Computed values

r2SCAN ΔSCF predicts that an In atom (neighbours O at 2.07, 2.17, 2.19 and 2.20 Å; H at 1.87 Å; nearest metal In at 3.04 Å; 1.87 Å from the defect) at interstitial H (charge -1; as H on metal; nearest metals In at 1.9 Å, In at 2.0 Å, Zn at 2.7 Å, In at 3.2 Å and In at 3.4 Å) in amorphous In-Zn-O with In:Zn = 5:1 (remark: not checked against measurements; a learned potential made the glass; usually not the lowest form at this charge; without the cell's charged background, about 0.2 eV higher per unit of positive charge) has an In 3d XPS binding energy shift vs. the mean over In atoms in the defect-free film of 0.26 eV.